Computed values

Crystal  Space group  System  Functional  Remark  Result  experimental value
ZrTiPt₂Si₂  Pmn2₁  (100) surface, 5.8 Å thick layer  DFT-LDA  doubtful: it includes the strain energy of another functional's geometry  specific surface energy 2.72 J/m^2  -
GdRu₂Si₂  I4/mmm  substitutional Au impurity at the Ru site (Au_Ru), 10% Au doping  GGA-PBE  -  unit-cell edge length a 4.165 Å; unit cell dimension c 9.808 Å; average nearest-neighbor distance at the 4-coordinate dopant site 2.524 Å; ΔV_atom/V_atom 0.450 %  -
Al₇As₄Sb₃  R3m  -  GGA-PBE  -  unit-cell edge length a 4.204 Å; unit cell dimension c 72.23 Å  -
ordered In₀.₅Ga₀.₅Sb  Cm  (010) surface, 11.6 Å thick layer  GGA-PBEsol  -  E_vac − EF 4.29 eV  -
MgZnO2  R3m  (11-20) surface, 4.9 Å film  PBE+D3(BJ)  doubtful: it includes the strain energy of another functional's geometry  specific surface energy 1.66 J/m^2  -
HfSeTe  P3m1  ultrathin sheet, number of layers: 5  PBE+D3(BJ)  -  near-Fermi-level density of states (DOS, window half-width ≈ 0.2 eV) 0.217 states/eV per atom  -
CoNi₂Cu  P4mm  (110) surface, 5.3 Å thick layer  GGA-PBE  -  E_vac − EF 4.76 eV  -
Ti2HfCN2  P3m1  W substituting for Hf, 1 in 4  PET-MAD-S 1.6 (machine-learned potential)  -  ΔE_sub 2.99 eV  -
SrMgSe₂  P4/mmm  (110) surface, 14.8 Å thick layer  HSE06@PBE  -  theoretical bandgap energy 1.84 eV  -
rock-salt CsCl  -  (001) surface, 10.3 Å thick layer  GGA-PBEsol  -  ionisation energy 5.83 eV  CsCl (Pm-3m): ionisation energy = 7.71 eV (photoelectric threshold)
CuPt-ordered In₀.₅Al₀.₅P  R3m  (11-20) surface, 6.1 Å thick layer  GGA-PBE  -  mean nearest-neighbor separation 2.403 Å; film thickness t from the outermost nuclear positions 4.657 Å; shortest interatomic distance 2.340 Å  -
thenardite (Na2SO4)  Fddd  Cd substituting for Na, 1 in 8  r²SCAN  -  unit-cell edge length a 5.940 Å; unit-cell parameter b 9.766 Å; unit cell dimension c 12.37 Å; average nearest-neighbor distance at the 6-coordinate dopant site 2.609 Å; ΔV_atom/V_atom 3.743 %  -
PdNi  R-3m  Zn substituting for Ni, 1 in 16  GGA-PBEsol  doubtful  total spin moment ms of the cell 15.2 μ_B  -
Ti₂NCl  P-6m2  -  GGA-PBE  -  lowest Γ-point phonon frequency excluding acoustic modes (imaginary reported as negative) 200.8 cm⁻¹  -
Sn2STe  Cm  (010) surface, 4.3 Å film  r²SCAN  -  E_vac − E_CBM 3.60 eV  -
CuRh2Se4  I41/amd  Bi substituting for Se, 1 in 16  PET-MAD-S 1.6 (machine-learned potential)  -  ΔE_sub 1.04 eV  -
rhombohedral In₂O₃  -  (0001) surface, 9.7 Å thick layer  HSE06@PBE  -  theoretical bandgap energy 2.81 eV  bulk In2O3 (corundum (α), R-3c): optical gap = 3.7 eV
Al2GeSiO7  Cm  -  GGA-PBEsol  -  shortest interatomic distance 1.594 Å  -
ordered Mg₀.₅Zn₀.₅F₂  Cmmm  substitutional In impurity at the Zn site (In_Zn), 1/4 substitution  HSE  -  theoretical largest spacing between adjacent energy levels near the Fermi level 4.974 eV; theoretical energy gap between occupied and unoccupied states 0.581 eV; largest single-site spin moment (m_max) 0.501 μ_B  -
Fe2Ni  P-3m1  (10-11) surface, 4.0 Å film  GGA-PBE  doubtful: it includes the strain energy of another functional's geometry  specific surface energy 2.27 J/m^2  -
WMoGe₂Si₂  C2/m  -  rev-vdW-DF2  doubtful: it includes the strain energy of another functional's geometry  formation energy from the elements -0.10 eV/atom  -
Al₄P₂AsSb  Cm  (010) surface, 6.1 Å thick layer  r²SCAN+rVV10  -  ionisation energy 5.49 eV  -
Hf₂TiSnO₈  P2  -  GGA-PBE  doubtful  directionally averaged hole effective mass (harmonic mean) 4.157 m0  -
Hf3Ti3C2N4  Cm  -  r²SCAN  -  unit-cell edge length a 10.41 Å; unit-cell parameter b 3.134 Å; unit cell dimension c 8.886 Å  -
GaAs  -  (110)-oriented film, ~10 Å thick  r²SCAN  -  E_vac − E_CBM 4.08 eV  -
InGa4AlN6  P3m1  Fe substituting for Ga (site 2 of 4), 25% Fe  PBE+U  doubtful: the moment doesn't fit the electron count, so bands are partly filled on this k-mesh  total spin moment ms of the cell 4.803 μ_B; largest single-site spin moment (m_max) 3.661 μ_B  -
ordered Zr₀.₅Ti₀.₅Se₂  -  ultrathin sheet  GGA-PBEsol  -  E_vac − EF 5.34 eV  -
Pt8Ge3Si5  Pm  neutral Ge vacancy (next to 2 Ge and 6 Pt), 32-atom cell, from the pure elements  r²SCAN  doubtful  formation energy E_f 0.28 eV  -
PtNi₂  P2/m  (001) surface, 18.8 Å thick layer  GGA-PBEsol  -  magnetic moment per atom 0.55 μ_B/atom  -
β-tin Si  -  neutral vacancy (Vac_Si), 32-atom supercell  PBE+D3(BJ)  -  near-Fermi-level density of states (DOS, window half-width ≈ 0.4 eV) 0.362 states/eV per atom  -
CsRbSb2O6  Fm-3m  Tl substituting for Rb, 1 in 4  r²SCAN  doubtful  near-Fermi-level density of states (DOS, window half-width ≈ 0.4 eV) 0.084 states/eV per atom  -
YSc2In2N5  C2/m  -  SevenNet-l3i5+D3(BJ) (machine-learned potential)  -  polycrystalline shear modulus in the Voigt-Reuss-Hill approximation 96.58 GPa; Hill-averaged Young's modulus 246.1 GPa; ν_VRH 0.274; longitudinal sound velocity vl (polycrystalline) 6.991 km/s; polycrystalline transverse sound velocity 3.900 km/s; Debye temperature (elastic) 556.9 K  -